Relaxed structures from a DFT study of these cases:
- a 2-atom In cluster on bare cubic TaN(100), distorted
- a single In adatom on bare cubic TaN(100), distorted
- a 3-atom In cluster on bare cubic TaN(100), distorted
- a 4-atom In cluster on bare cubic TaN(100), distorted
- a 5-atom In cluster on bare cubic TaN(100), distorted
- a 6-atom In cluster on bare cubic TaN(100), distorted

They can include metastable forms and reference structures, such as a clean host or a free molecule. Learned potentials proposed many of the starting structures, and made any amorphous part.

A slab (In3N48Ta48), relaxed in RPBE with the first 32 atoms held:
99
Lattice="12.4087 0 0 0 12.4087 0 0 0 23.4" pbc="T T F"
N 0 0 2
N 3.102 0 2
N 6.204 0 2
N 9.307 0 2
Ta 1.551 1.551 2
Ta 4.653 1.551 2
Ta 7.755 1.551 2
Ta 10.858 1.551 2
N 0 3.102 2
N 3.102 3.102 2
N 6.204 3.102 2
N 9.307 3.102 2
Ta 1.551 4.653 2
Ta 4.653 4.653 2
Ta 7.755 4.653 2
Ta 10.858 4.653 2
N 0 6.204 2
N 3.102 6.204 2
N 6.204 6.204 2
N 9.307 6.204 2
Ta 1.551 7.755 2
Ta 4.653 7.755 2
Ta 7.755 7.755 2
Ta 10.858 7.755 2
N 0 9.306 2
N 3.102 9.306 2
N 6.204 9.306 2
N 9.307 9.306 2
Ta 1.551 10.858 2
Ta 4.653 10.858 2
Ta 7.755 10.858 2
Ta 10.858 10.858 2
Ta 2.965 0.001 4.164
Ta 9.149 0.001 4.184
N 4.651 1.397 4.184
N 10.847 1.384 4.164
N 1.561 1.704 4.184
N 7.764 1.722 4.17
Ta 3.243 3.099 4.162
Ta 9.473 3.099 4.186
N 1.564 4.497 4.189
N 7.768 4.485 4.167
N 4.645 4.813 4.182
N 10.837 4.813 4.163
Ta 2.962 6.205 4.184
Ta 9.147 6.205 4.192
N 4.645 7.597 4.181
N 10.837 7.597 4.163
N 1.564 7.913 4.19
N 7.768 7.925 4.167
Ta 3.243 9.311 4.162
Ta 9.473 9.311 4.186
N 1.56 10.707 4.184
N 7.764 10.688 4.17
N 4.652 11.014 4.184
N 10.848 11.026 4.164
Ta 0.106 0.001 4.304
Ta 6.314 0.001 4.291
Ta 6.09 3.107 4.304
Ta 12.304 3.102 4.258
Ta 0.089 6.205 4.282
Ta 6.309 6.205 4.292
Ta 6.09 9.303 4.303
Ta 12.304 9.308 4.258
Ta 10.909 1.514 6.3
Ta 7.707 1.552 6.304
N 3.069 3.087 6.345
Ta 7.701 4.667 6.308
Ta 10.939 4.727 6.314
Ta 7.701 7.744 6.308
Ta 10.939 7.684 6.314
N 3.069 9.324 6.346
Ta 7.707 10.858 6.304
Ta 10.909 10.897 6.3
N 3.126 0.001 6.356
Ta 1.423 1.46 6.385
Ta 4.777 1.639 6.382
Ta 4.757 4.577 6.374
Ta 1.429 4.758 6.373
N 3.104 6.206 6.429
Ta 1.429 7.653 6.373
Ta 4.757 7.835 6.374
Ta 4.777 10.772 6.382
Ta 1.423 10.951 6.385
N 9.339 3.115 6.483
N 9.339 9.296 6.483
N 9.275 0.001 6.567
N 12.388 3.105 6.635
N 9.282 6.205 6.575
N 12.388 9.306 6.635
N 6.214 0.001 6.693
N 6.181 6.205 6.744
N 6.309 3.111 6.796
N 6.309 9.3 6.796
N 12.315 0.001 6.872
N 12.368 6.205 7.003
In 3.218 0.002 8.874
In 3.022 3.212 8.894
In 3.023 9.2 8.896

A slab (In4N48Ta48), relaxed in PBEsol with the first 32 atoms held:
100
Lattice="12.4087 0 0 0 12.4087 0 0 0 23.4" pbc="T T F"
N 0 0 2
N 3.102 0 2
N 6.204 0 2
N 9.307 0 2
Ta 1.551 1.551 2
Ta 4.653 1.551 2
Ta 7.755 1.551 2
Ta 10.858 1.551 2
N 0 3.102 2
N 3.102 3.102 2
N 6.204 3.102 2
N 9.307 3.102 2
Ta 1.551 4.653 2
Ta 4.653 4.653 2
Ta 7.755 4.653 2
Ta 10.858 4.653 2
N 0 6.204 2
N 3.102 6.204 2
N 6.204 6.204 2
N 9.307 6.204 2
Ta 1.551 7.755 2
Ta 4.653 7.755 2
Ta 7.755 7.755 2
Ta 10.858 7.755 2
N 0 9.306 2
N 3.102 9.306 2
N 6.204 9.306 2
N 9.307 9.306 2
Ta 1.551 10.858 2
Ta 4.653 10.858 2
Ta 7.755 10.858 2
Ta 10.858 10.858 2
N 4.64 1.364 4.104
N 10.843 1.385 4.117
N 1.556 1.716 4.121
N 7.775 1.717 4.115
Ta 3.264 3.098 4.125
N 1.556 4.483 4.12
N 7.755 4.472 4.091
N 4.66 4.806 4.099
N 10.86 4.827 4.112
Ta 2.956 6.188 4.123
N 4.649 7.583 4.107
N 10.846 7.574 4.113
N 1.567 7.92 4.125
N 7.773 7.926 4.1
Ta 3.256 9.301 4.144
N 1.555 10.682 4.119
N 7.761 10.683 4.117
N 4.654 11.025 4.117
N 10.85 11.02 4.114
Ta 0.114 0.003 4.202
Ta 2.951 0.001 4.154
Ta 6.329 0.011 4.227
Ta 6.055 3.087 4.161
Ta 9.461 3.109 4.154
Ta 12.29 3.106 4.203
Ta 0.134 6.205 4.223
Ta 6.345 6.195 4.163
Ta 9.151 6.194 4.171
Ta 6.083 9.29 4.216
Ta 9.464 9.3 4.154
Ta 12.29 9.288 4.198
Ta 9.151 12.405 4.152
Ta 7.72 1.483 6.248
Ta 10.928 1.529 6.206
Ta 7.765 4.725 6.237
Ta 10.9 4.653 6.197
Ta 7.706 7.732 6.247
Ta 10.899 7.772 6.202
Ta 4.706 7.872 6.243
Ta 4.72 10.839 6.199
Ta 1.476 10.902 6.208
Ta 7.719 10.875 6.206
Ta 10.926 10.872 6.21
Ta 1.479 1.467 6.25
Ta 4.726 1.565 6.254
N 3.058 3.089 6.27
Ta 4.703 4.554 6.295
Ta 1.438 4.728 6.258
N 3.127 6.203 6.263
Ta 1.458 7.696 6.262
N 6.294 3.098 6.365
N 9.342 3.091 6.395
N 6.149 6.202 6.354
N 9.325 6.227 6.444
N 3.088 9.335 6.382
N 9.325 9.317 6.432
N 3.103 12.385 6.402
N 12.403 3.098 6.528
N 9.31 12.397 6.463
N 12.325 6.218 6.61
N 0.013 9.308 6.58
N 6.249 9.342 6.572
N 6.19 12.382 6.582
N 12.382 12.394 6.669
In 3.086 3.037 8.701
In 3.119 6.185 8.68
In 6.275 3.065 8.823
In 6.21 6.186 8.794

A slab (In4N48Ta48), relaxed in PBEsol with the first 32 atoms held:
100
Lattice="12.4087 0 0 0 12.4087 0 0 0 23.4" pbc="T T F"
N 0 0 2
N 3.102 0 2
N 6.204 0 2
N 9.307 0 2
Ta 1.551 1.551 2
Ta 4.653 1.551 2
Ta 7.755 1.551 2
Ta 10.858 1.551 2
N 0 3.102 2
N 3.102 3.102 2
N 6.204 3.102 2
N 9.307 3.102 2
Ta 1.551 4.653 2
Ta 4.653 4.653 2
Ta 7.755 4.653 2
Ta 10.858 4.653 2
N 0 6.204 2
N 3.102 6.204 2
N 6.204 6.204 2
N 9.307 6.204 2
Ta 1.551 7.755 2
Ta 4.653 7.755 2
Ta 7.755 7.755 2
Ta 10.858 7.755 2
N 0 9.306 2
N 3.102 9.306 2
N 6.204 9.306 2
N 9.307 9.306 2
Ta 1.551 10.858 2
Ta 4.653 10.858 2
Ta 7.755 10.858 2
Ta 10.858 10.858 2
Ta 2.954 0.011 4.141
N 4.649 1.381 4.119
N 10.834 1.379 4.12
N 1.557 1.717 4.11
N 7.768 1.724 4.118
Ta 3.263 3.105 4.13
Ta 9.459 3.115 4.142
N 1.553 4.485 4.128
N 7.751 4.48 4.069
N 4.66 4.816 4.094
N 10.853 4.828 4.112
Ta 2.95 6.195 4.124
N 4.638 7.587 4.125
N 10.842 7.575 4.114
N 1.564 7.917 4.117
N 7.773 7.923 4.113
Ta 3.252 9.303 4.133
Ta 9.468 9.302 4.139
N 1.555 10.688 4.117
N 7.764 10.678 4.116
N 4.648 11.029 4.123
N 10.844 11.023 4.114
Ta 9.14 12.401 4.136
Ta 0.111 0.006 4.218
Ta 6.324 0.008 4.212
Ta 6.079 3.119 4.233
Ta 12.298 3.096 4.208
Ta 0.134 6.207 4.224
Ta 6.324 6.19 4.219
Ta 9.139 6.188 4.15
Ta 6.089 9.3 4.211
Ta 12.292 9.289 4.208
Ta 7.705 1.506 6.21
Ta 10.925 1.549 6.204
Ta 4.747 1.573 6.249
Ta 10.903 4.654 6.194
Ta 7.697 7.775 6.206
Ta 10.906 7.776 6.199
Ta 4.733 10.812 6.208
Ta 1.477 10.915 6.2
Ta 7.69 10.858 6.204
Ta 10.931 10.865 6.202
Ta 1.469 1.471 6.278
N 3.075 3.107 6.274
Ta 4.701 4.555 6.305
Ta 1.42 4.736 6.277
Ta 7.735 4.692 6.278
N 3.137 6.175 6.254
Ta 1.455 7.699 6.296
Ta 4.747 7.85 6.253
N 9.336 3.083 6.388
N 9.296 6.232 6.409
N 3.099 9.331 6.35
N 9.329 9.322 6.423
N 3.113 12.381 6.364
N 9.295 12.395 6.419
N 6.283 3.062 6.534
N 12.4 3.107 6.525
N 6.179 6.237 6.485
N 12.309 6.219 6.604
N 0.019 9.312 6.577
N 6.19 12.397 6.604
N 12.364 12.399 6.649
N 6.247 9.324 6.661
In 2.745 2.673 8.671
In 2.889 6.564 8.655
In 6.545 4.657 8.908
In 4.107 4.567 10.301

A slab (In4N48Ta48, net moment 0.1 μB), relaxed in r2SCAN+rVV10 with the first 32 atoms held:
100
Lattice="12.4087 0 0 0 12.4087 0 0 0 23.4" pbc="T T F"
N 0 0 2
N 3.102 0 2
N 6.204 0 2
N 9.307 0 2
Ta 1.551 1.551 2
Ta 4.653 1.551 2
Ta 7.755 1.551 2
Ta 10.858 1.551 2
N 0 3.102 2
N 3.102 3.102 2
N 6.204 3.102 2
N 9.307 3.102 2
Ta 1.551 4.653 2
Ta 4.653 4.653 2
Ta 7.755 4.653 2
Ta 10.858 4.653 2
N 0 6.204 2
N 3.102 6.204 2
N 6.204 6.204 2
N 9.307 6.204 2
Ta 1.551 7.755 2
Ta 4.653 7.755 2
Ta 7.755 7.755 2
Ta 10.858 7.755 2
N 0 9.306 2
N 3.102 9.306 2
N 6.204 9.306 2
N 9.307 9.306 2
Ta 1.551 10.858 2
Ta 4.653 10.858 2
Ta 7.755 10.858 2
Ta 10.858 10.858 2
N 4.61 1.36 4.118
N 7.77 1.708 4.128
N 1.566 1.75 4.109
Ta 3.307 3.111 4.13
Ta 9.466 3.094 4.133
N 1.571 4.475 4.123
N 7.78 4.473 4.098
N 4.646 4.834 4.103
N 10.842 4.83 4.115
Ta 2.917 6.198 4.121
Ta 9.146 6.216 4.129
N 4.651 7.559 4.089
N 10.843 7.595 4.147
N 1.574 7.936 4.126
N 7.757 7.944 4.104
Ta 3.289 9.297 4.146
Ta 9.445 9.321 4.135
N 1.573 10.668 4.128
N 4.618 11.049 4.117
N 10.859 11.034 4.133
Ta 9.149 12.398 4.127
Ta 0.135 0.009 4.206
Ta 2.886 0.005 4.15
N 10.848 1.374 4.166
Ta 6.043 3.094 4.17
Ta 0.145 6.208 4.242
Ta 6.353 6.189 4.218
Ta 6.054 9.299 4.244
N 7.735 10.695 4.158
Ta 6.299 0.015 4.281
Ta 12.302 3.107 4.258
Ta 12.31 9.294 4.255
Ta 10.957 1.602 6.239
Ta 10.922 4.567 6.209
Ta 10.935 7.841 6.239
Ta 4.67 7.882 6.238
Ta 1.461 10.815 6.226
Ta 10.956 10.785 6.229
Ta 4.738 10.891 6.217
Ta 7.68 10.909 6.246
Ta 7.678 1.425 6.281
Ta 1.473 1.52 6.251
Ta 4.765 1.497 6.278
N 3.096 3.084 6.27
Ta 4.73 4.583 6.331
Ta 1.407 4.682 6.266
Ta 7.673 4.786 6.282
N 3.089 6.198 6.254
Ta 7.67 7.644 6.278
Ta 1.425 7.76 6.281
N 6.291 3.084 6.379
N 9.322 3.083 6.356
N 6.062 6.237 6.427
N 9.337 6.211 6.359
N 9.301 9.312 6.404
N 3.094 9.351 6.405
N 3.077 12.39 6.369
N 9.326 12.395 6.404
N 12.308 6.216 6.587
N 6.245 9.326 6.585
N 12.376 12.389 6.618
N 0.016 3.094 6.682
N 0.016 9.313 6.8
N 6.18 12.36 6.76
In 3.146 3.04 8.702
In 3.091 6.209 8.671
In 6.342 3.08 8.834
In 6.214 6.202 8.873

A slab (In4N48Ta48), relaxed in RPBE with the first 32 atoms held:
100
Lattice="12.4087 0 0 0 12.4087 0 0 0 23.4" pbc="T T F"
N 0 0 2
N 3.102 0 2
N 6.204 0 2
N 9.307 0 2
Ta 1.551 1.551 2
Ta 4.653 1.551 2
Ta 7.755 1.551 2
Ta 10.858 1.551 2
N 0 3.102 2
N 3.102 3.102 2
N 6.204 3.102 2
N 9.307 3.102 2
Ta 1.551 4.653 2
Ta 4.653 4.653 2
Ta 7.755 4.653 2
Ta 10.858 4.653 2
N 0 6.204 2
N 3.102 6.204 2
N 6.204 6.204 2
N 9.307 6.204 2
Ta 1.551 7.755 2
Ta 4.653 7.755 2
Ta 7.755 7.755 2
Ta 10.858 7.755 2
N 0 9.306 2
N 3.102 9.306 2
N 6.204 9.306 2
N 9.307 9.306 2
Ta 1.551 10.858 2
Ta 4.653 10.858 2
Ta 7.755 10.858 2
Ta 10.858 10.858 2
N 4.634 1.377 4.144
N 7.766 4.482 4.13
N 4.652 4.813 4.147
Ta 2.944 0.002 4.196
N 10.85 1.389 4.179
N 1.562 1.719 4.174
N 7.762 1.709 4.16
Ta 3.264 3.108 4.179
Ta 6.064 3.099 4.232
Ta 9.453 3.1 4.19
N 1.559 4.492 4.169
N 10.853 4.819 4.166
Ta 2.956 6.196 4.164
Ta 9.157 6.205 4.2
N 4.652 7.585 4.153
N 10.853 7.589 4.164
N 1.561 7.912 4.175
N 7.76 7.922 4.154
Ta 3.252 9.297 4.188
Ta 9.441 9.307 4.205
N 1.558 10.688 4.167
N 7.748 10.698 4.176
N 4.646 11.021 4.171
N 10.852 11.014 4.173
Ta 9.162 12.404 4.196
Ta 0.107 0.005 4.263
Ta 6.309 0.016 4.319
Ta 12.309 3.105 4.294
Ta 0.129 6.205 4.302
Ta 6.329 6.191 4.253
Ta 6.085 9.296 4.3
Ta 12.304 9.295 4.288
Ta 10.938 1.544 6.315
Ta 10.919 4.617 6.297
Ta 7.701 7.752 6.343
Ta 10.898 7.799 6.308
Ta 4.702 7.859 6.347
Ta 1.47 10.881 6.309
Ta 4.723 10.855 6.306
Ta 7.711 10.873 6.317
Ta 10.926 10.851 6.324
Ta 1.471 1.485 6.35
Ta 7.724 1.466 6.357
Ta 4.725 1.563 6.36
N 3.075 3.092 6.376
Ta 4.719 4.586 6.438
Ta 1.446 4.699 6.361
Ta 7.71 4.737 6.355
N 3.115 6.207 6.352
Ta 1.446 7.728 6.374
N 6.287 3.087 6.503
N 9.333 3.093 6.467
N 6.151 6.234 6.54
N 9.318 6.217 6.503
N 3.086 9.339 6.478
N 3.094 12.388 6.493
N 9.31 9.317 6.564
N 9.32 12.397 6.57
N 0.006 3.09 6.732
N 12.322 6.214 6.741
N 0.009 9.312 6.809
N 6.233 9.341 6.761
N 6.189 12.384 6.767
N 12.383 12.392 6.846
In 3.053 6.268 8.913
In 3.144 3.051 8.991
In 6.407 2.998 9.081
In 6.238 6.194 9.154

A slab (In4N48Ta48, net moment 0.8 μB), relaxed in r2SCAN+rVV10 with the first 32 atoms held:
100
Lattice="12.4087 0 0 0 12.4087 0 0 0 23.4" pbc="T T F"
N 0 0 2
N 3.102 0 2
N 6.204 0 2
N 9.307 0 2
Ta 1.551 1.551 2
Ta 4.653 1.551 2
Ta 7.755 1.551 2
Ta 10.858 1.551 2
N 0 3.102 2
N 3.102 3.102 2
N 6.204 3.102 2
N 9.307 3.102 2
Ta 1.551 4.653 2
Ta 4.653 4.653 2
Ta 7.755 4.653 2
Ta 10.858 4.653 2
N 0 6.204 2
N 3.102 6.204 2
N 6.204 6.204 2
N 9.307 6.204 2
Ta 1.551 7.755 2
Ta 4.653 7.755 2
Ta 7.755 7.755 2
Ta 10.858 7.755 2
N 0 9.306 2
N 3.102 9.306 2
N 6.204 9.306 2
N 9.307 9.306 2
Ta 1.551 10.858 2
Ta 4.653 10.858 2
Ta 7.755 10.858 2
Ta 10.858 10.858 2
Ta 2.945 0.024 4.125
Ta 9.107 0.007 4.127
N 4.648 1.388 4.146
N 1.547 1.731 4.108
N 7.767 1.753 4.114
Ta 3.267 3.108 4.133
Ta 9.484 3.127 4.137
N 1.551 4.485 4.137
N 7.743 4.467 4.056
N 4.654 4.815 4.1
N 10.852 4.854 4.109
Ta 2.949 6.194 4.123
Ta 9.111 6.187 4.147
N 4.64 7.587 4.138
N 10.837 7.564 4.146
N 1.579 7.93 4.128
N 7.795 7.938 4.112
Ta 3.276 9.307 4.115
Ta 9.508 9.306 4.131
N 7.789 10.673 4.133
N 4.646 11.046 4.141
N 10.835 11.051 4.111
Ta 6.333 0.011 4.233
N 10.819 1.376 4.155
Ta 12.278 3.099 4.237
Ta 6.327 6.189 4.241
Ta 6.106 9.308 4.245
Ta 12.291 9.296 4.232
N 1.566 10.694 4.155
Ta 0.113 0.014 4.266
Ta 6.07 3.13 4.305
Ta 0.136 6.217 4.267
Ta 7.688 1.497 6.21
Ta 10.951 1.551 6.232
Ta 10.93 4.644 6.2
Ta 7.663 7.797 6.211
Ta 10.919 7.763 6.224
Ta 4.758 10.781 6.234
Ta 7.662 10.826 6.227
Ta 10.943 10.848 6.205
Ta 1.461 10.935 6.23
Ta 1.455 1.449 6.295
Ta 4.763 1.618 6.287
N 3.064 3.117 6.299
Ta 7.732 4.688 6.288
Ta 1.427 4.765 6.286
N 3.138 6.179 6.272
Ta 1.427 7.681 6.321
Ta 4.766 7.874 6.287
N 3.102 9.342 6.321
N 3.117 12.373 6.329
N 9.351 3.083 6.375
Ta 4.742 4.529 6.397
N 9.293 6.242 6.383
N 9.334 9.317 6.413
N 9.286 12.394 6.39
N 6.168 6.233 6.515
N 0.021 3.113 6.56
N 6.327 3.061 6.629
N 0.031 9.312 6.612
N 6.176 12.399 6.621
N 12.29 6.212 6.688
N 12.335 12.39 6.712
N 6.249 9.32 6.796
In 2.896 6.817 8.703
In 2.716 2.317 8.771
In 6.857 4.598 9.033
In 4.184 4.5 9.6

A slab (In4N48Ta48), relaxed in RPBE with the first 32 atoms held:
100
Lattice="12.4087 0 0 0 12.4087 0 0 0 23.4" pbc="T T F"
N 0 0 2
N 3.102 0 2
N 6.204 0 2
N 9.307 0 2
Ta 1.551 1.551 2
Ta 4.653 1.551 2
Ta 7.755 1.551 2
Ta 10.858 1.551 2
N 0 3.102 2
N 3.102 3.102 2
N 6.204 3.102 2
N 9.307 3.102 2
Ta 1.551 4.653 2
Ta 4.653 4.653 2
Ta 7.755 4.653 2
Ta 10.858 4.653 2
N 0 6.204 2
N 3.102 6.204 2
N 6.204 6.204 2
N 9.307 6.204 2
Ta 1.551 7.755 2
Ta 4.653 7.755 2
Ta 7.755 7.755 2
Ta 10.858 7.755 2
N 0 9.306 2
N 3.102 9.306 2
N 6.204 9.306 2
N 9.307 9.306 2
Ta 1.551 10.858 2
Ta 4.653 10.858 2
Ta 7.755 10.858 2
Ta 10.858 10.858 2
N 7.75 4.488 4.11
N 4.657 4.809 4.146
Ta 2.969 0.015 4.182
N 4.662 1.401 4.179
N 10.835 1.383 4.172
N 1.555 1.705 4.174
N 7.759 1.724 4.162
Ta 3.243 3.102 4.169
Ta 9.454 3.111 4.188
N 1.554 4.497 4.189
N 10.854 4.823 4.164
Ta 2.961 6.199 4.161
Ta 9.134 6.187 4.198
N 4.641 7.599 4.186
N 10.843 7.575 4.163
N 1.564 7.908 4.177
N 7.778 7.92 4.157
Ta 3.239 9.304 4.173
Ta 9.473 9.303 4.186
N 1.553 10.703 4.168
N 7.771 10.684 4.165
N 4.649 11.02 4.178
N 10.848 11.019 4.167
Ta 9.146 12.404 4.188
Ta 0.097 0.009 4.304
Ta 6.319 0.006 4.279
Ta 6.098 3.125 4.336
Ta 12.303 3.091 4.273
Ta 0.123 6.211 4.317
Ta 6.321 6.196 4.288
Ta 6.107 9.303 4.281
Ta 12.297 9.287 4.275
Ta 7.714 1.498 6.307
Ta 10.93 1.52 6.307
Ta 10.912 4.671 6.294
N 3.138 6.182 6.341
Ta 7.685 7.794 6.304
Ta 10.913 7.771 6.3
Ta 4.752 10.795 6.315
Ta 7.687 10.829 6.311
Ta 1.469 10.934 6.303
Ta 10.937 10.894 6.314
Ta 1.468 1.475 6.404
Ta 4.743 1.579 6.367
N 3.073 3.104 6.364
Ta 4.708 4.545 6.394
Ta 1.421 4.748 6.39
Ta 7.686 4.671 6.43
Ta 1.463 7.682 6.422
Ta 4.756 7.854 6.364
N 3.095 9.328 6.431
N 9.337 3.091 6.477
N 9.282 6.223 6.496
N 9.337 9.319 6.528
N 3.119 12.384 6.453
N 9.292 12.391 6.547
N 6.177 6.237 6.631
N 6.281 3.045 6.726
N 12.397 3.106 6.656
N 0.022 9.315 6.709
N 12.305 6.222 6.805
N 6.195 12.395 6.755
N 6.244 9.319 6.905
N 12.372 12.404 6.881
In 2.798 2.736 8.924
In 2.915 6.523 8.915
In 6.531 4.734 9.22
In 4.075 4.601 10.938

A slab (In5N48Ta48), relaxed in PBEsol with the first 32 atoms held:
101
Lattice="12.4087 0 0 0 12.4087 0 0 0 23.4" pbc="T T F"
N 0 0 2
N 3.102 0 2
N 6.204 0 2
N 9.307 0 2
Ta 1.551 1.551 2
Ta 4.653 1.551 2
Ta 7.755 1.551 2
Ta 10.858 1.551 2
N 0 3.102 2
N 3.102 3.102 2
N 6.204 3.102 2
N 9.307 3.102 2
Ta 1.551 4.653 2
Ta 4.653 4.653 2
Ta 7.755 4.653 2
Ta 10.858 4.653 2
N 0 6.204 2
N 3.102 6.204 2
N 6.204 6.204 2
N 9.307 6.204 2
Ta 1.551 7.755 2
Ta 4.653 7.755 2
Ta 7.755 7.755 2
Ta 10.858 7.755 2
N 0 9.306 2
N 3.102 9.306 2
N 6.204 9.306 2
N 9.307 9.306 2
Ta 1.551 10.858 2
Ta 4.653 10.858 2
Ta 7.755 10.858 2
Ta 10.858 10.858 2
Ta 9.157 0.006 4.145
N 4.641 1.38 4.099
N 10.847 1.391 4.126
N 1.553 1.726 4.112
N 7.755 1.718 4.107
Ta 9.454 3.114 4.125
N 1.552 4.484 4.119
N 7.755 4.496 4.102
N 4.636 4.827 4.1
N 10.849 4.823 4.122
Ta 2.936 6.203 4.128
Ta 9.143 6.208 4.133
N 4.639 7.592 4.115
N 10.854 7.588 4.121
N 1.547 7.92 4.119
N 7.759 7.93 4.103
N 1.554 10.697 4.112
N 7.759 10.69 4.118
N 4.639 11.026 4.12
N 10.85 11.026 4.119
Ta 0.115 0.012 4.196
Ta 2.943 0.006 4.15
Ta 6.323 0.009 4.207
Ta 3.252 3.11 4.166
Ta 6.067 3.113 4.175
Ta 12.285 3.111 4.232
Ta 0.123 6.199 4.213
Ta 6.333 6.207 4.166
Ta 3.245 9.302 4.156
Ta 6.082 9.299 4.223
Ta 9.451 9.299 4.157
Ta 12.297 9.299 4.209
Ta 7.715 1.438 6.244
Ta 1.51 1.533 6.202
Ta 1.481 10.843 6.209
Ta 4.704 10.84 6.209
Ta 10.921 10.808 6.214
Ta 7.697 10.86 6.2
Ta 4.707 1.584 6.251
Ta 10.953 1.61 6.272
N 9.284 3.103 6.27
Ta 1.491 4.631 6.253
Ta 4.694 4.554 6.283
Ta 10.969 4.578 6.262
Ta 7.679 4.717 6.293
N 3.106 6.222 6.256
N 9.325 6.209 6.279
Ta 1.467 7.799 6.254
Ta 7.68 7.763 6.253
Ta 10.928 7.835 6.256
Ta 4.707 7.856 6.265
N 3.087 3.061 6.411
N 6.273 3.067 6.397
N 6.124 6.223 6.385
N 3.092 9.346 6.43
N 9.302 9.326 6.425
N 3.088 12.398 6.415
N 9.327 12.378 6.384
N 12.393 6.211 6.509
N 0.073 3.08 6.641
N 6.226 9.346 6.62
N 6.173 12.377 6.572
N 12.392 12.405 6.578
N 0.015 9.329 6.692
In 3.061 6.186 8.637
In 9.286 3.067 8.68
In 9.36 6.243 8.717
In 6.168 3.027 8.87
In 6.169 6.15 8.877

A slab (In5N48Ta48), relaxed in PBEsol with the first 32 atoms held:
101
Lattice="12.4087 0 0 0 12.4087 0 0 0 23.4" pbc="T T F"
N 0 0 2
N 3.102 0 2
N 6.204 0 2
N 9.307 0 2
Ta 1.551 1.551 2
Ta 4.653 1.551 2
Ta 7.755 1.551 2
Ta 10.858 1.551 2
N 0 3.102 2
N 3.102 3.102 2
N 6.204 3.102 2
N 9.307 3.102 2
Ta 1.551 4.653 2
Ta 4.653 4.653 2
Ta 7.755 4.653 2
Ta 10.858 4.653 2
N 0 6.204 2
N 3.102 6.204 2
N 6.204 6.204 2
N 9.307 6.204 2
Ta 1.551 7.755 2
Ta 4.653 7.755 2
Ta 7.755 7.755 2
Ta 10.858 7.755 2
N 0 9.306 2
N 3.102 9.306 2
N 6.204 9.306 2
N 9.307 9.306 2
Ta 1.551 10.858 2
Ta 4.653 10.858 2
Ta 7.755 10.858 2
Ta 10.858 10.858 2
Ta 0.157 0.002 4.144
N 4.66 1.384 4.099
N 10.855 1.383 4.099
N 1.552 1.731 4.094
N 7.755 1.707 4.115
N 1.547 4.481 4.11
N 7.754 4.496 4.115
N 4.653 4.82 4.112
N 10.86 4.82 4.112
N 4.641 7.588 4.104
N 10.858 7.582 4.092
N 1.553 7.916 4.094
N 7.764 7.928 4.113
Ta 3.244 9.31 4.147
N 1.548 10.695 4.099
N 7.759 10.682 4.112
N 4.647 11.019 4.107
N 10.868 11.023 4.099
Ta 2.948 12.407 4.145
Ta 3.241 3.091 4.197
Ta 6.073 3.097 4.185
Ta 9.442 3.101 4.181
Ta 12.268 3.089 4.195
Ta 0.14 6.212 4.18
Ta 2.958 6.212 4.171
Ta 6.336 6.216 4.181
Ta 9.17 6.216 4.177
Ta 6.065 9.302 4.205
Ta 9.457 9.303 4.192
Ta 12.264 9.306 4.157
Ta 6.332 12.402 4.178
Ta 9.179 12.398 4.178
Ta 1.569 1.561 6.241
Ta 7.766 1.562 6.204
Ta 4.673 4.623 6.204
Ta 7.752 4.634 6.21
Ta 10.834 4.629 6.204
Ta 1.549 4.663 6.191
Ta 1.528 7.647 6.249
Ta 7.74 7.73 6.206
Ta 7.749 10.854 6.196
N 12.359 0.015 6.306
Ta 4.656 1.623 6.262
Ta 10.825 1.617 6.259
Ta 4.712 7.8 6.266
Ta 10.866 7.791 6.262
N 0.055 9.335 6.312
N 3.067 9.323 6.295
Ta 4.756 10.786 6.258
Ta 10.789 10.789 6.253
Ta 1.551 10.968 6.313
N 3.165 12.402 6.305
N 3.13 6.181 6.44
N 6.233 0.012 6.462
N 0.002 3.123 6.489
N 3.093 3.14 6.506
N 6.205 6.185 6.523
N 9.298 6.199 6.498
N 12.376 6.157 6.474
N 9.261 9.278 6.5
N 9.281 12.405 6.463
N 6.219 3.107 6.559
N 9.285 3.119 6.561
N 6.278 9.29 6.552
In 3.447 0.194 8.714
In 12.073 0.2 8.716
In 3.241 9.065 8.698
In 12.238 9.113 8.721
In 1.567 10.974 10.258
